Calculated properties

| Formula | Case | Functional | Remark | O K-edge absorption onset at a cross section of 0.25 Mb [eV] | Absorption-weighted mean photon energy ⟨E⟩ at the O K edge from 528 to 548 eV [eV] | Position of the 1st of 2 absorption peaks at the O K edge [eV] | O K-edge absorption peak energy (2nd of 2 peaks) [eV] |
|---|---|---|---|---|---|---|---|
| InGaZnO4 with an amorphous structure | O atom (neighbours Ga at 1.95 Å (which has 4 O), Zn at 2.11 Å (4 O), Zn at 2.17 Å (5 O), In at 2.20 Å (5 O); 2.24 Å from the defect) at an O vacancy (charge +2; the missing O was bonded to 1 In, 1 Ga and 2 Zn; nearest metals Zn at 1.9 Å, Ga at 2.4 Å, Zn at 2.5 Å, In at 2.6 Å and Ga at 3.4 Å), broadening of 1 eV, energy axis shifted so the ZnO peak matches experiment | r2SCAN with a full core hole | such values missed their lab check; a learned potential made the glass; includes a lasting rearrangement of the glass | 532.29 | 538.11 | 533.9 | 540.5 |